Q: What does r²SCAN give for O6SnTe2 [P-3]?
A: The ρ is 4.94 g/cc, the energy above the convex hull of competing phases is 110 meV/atom and the cohesive energy (E_coh) is 3.99 eV per atom.

In experiments on AgAlS2 (I-42d), the density is 3.94 g/cm³ (chalcopyrite).
Task: estimate the r²SCAN result for chalcopyrite silver aluminium sulfide [I-42d].
Answer: ρ 3.90 g/cc, energy above the convex hull of competing phases -81 meV/atom and cohesive energy (E_coh) 4.00 eV per atom

Q: What does r²SCAN give for ReRh2Ir [P3m1]?
A: The computed band gap is 0.00 eV.

Measurements on Be2O7SiY2 (P-421m) find a density of 4280 kg/m³.
Q: What does r²SCAN give for melilite-type Be2O7SiY2?
A: The ρ is 4.42 g/cc, the energy above the convex hull of competing phases is -18 meV/atom and the cohesive energy (E_coh) is 6.81 eV per atom.

Task: estimate the r2SCAN+rVV10 result for BiO2Tl [P2_1/m].
Answer: computed lowest direct bandgap 2.21 eV

Task: estimate the r²SCAN result for Rb2MoO4 [Pnma].
Answer: computed lowest direct bandgap 5.04 eV

Q: What does BEEF-vdW give for InNiY [P-62m]?
A: The V/N is 20.7 Å³/atom.

Q: What does r²SCAN give for sodium orthonitrate (Na3NO4) [P-42_1c]?
A: The enthalpy of formation is -1.12 eV per atom.

Task: estimate the r2SCAN+rVV10 result for ScTe5 [Fmm2].
Answer: computed band gap 0.00 eV

Task: estimate the r²SCAN result for CdMg2Pt [Fm-3m].
Answer: enthalpy of formation -0.53 eV per atom

Task: estimate the HSE (33% exact exchange) defect energies with mass action result for a crystal of CuGaSe2 grown at anion share 1, copper share 1 and a temperature of 575 °C, with sodium doping of 10^18 per cm³.
Answer: log10 of the compensating charge concentration in cm⁻³ 15.61 and supersaturation (μ − μ_sat) 0.255 eV

Q: What does r2SCAN+rVV10 give for potassium trichlorostannate (KSnCl3) [Pnma]?
A: The magnetization M is 0.00 μ_B/atom.

When SrSi (Cmcm) is measured, the density is 3.39 g/cm³ (CrB type (CaSi isotype), single crystal).
Q: What does r²SCAN give for CrB-type strontium monosilicide?
A: The ρ is 3.47 g/cc, the cohesive energy (E_coh) is 3.78 eV per atom and the density of states at the Fermi level is 0.28 per eV per atom.

Q: What does r2SCAN+rVV10 give for CsPd3Te2 [R-3m] (remark: the magnetic order is undecided)?
A: The maximum local moment m_max is 0.05 μB, the μ0M is 0.01 T, the magnitude of the spin polarization at the Fermi level is 3 % and the energy change from FM to the most stable non-FM ordering is 0.6 meV per magnetic atom.

Q: What does optB86b-vdW give for Dy2GeI2 [R-3m]?
A: The energy cost of exfoliation per unit area (ΔE_exf) is 17.0 meV/Å².

Task: estimate the PBE with harmonic transition-state theory and trapping result for dissolved hydrogen in tungsten containing 20 parts per million osmium at 280 °C.
Answer: log₁₀[D_app/(m² s⁻¹)] -8.491 and log10 permeability (mol/m/s/Pa^0.5) -17.87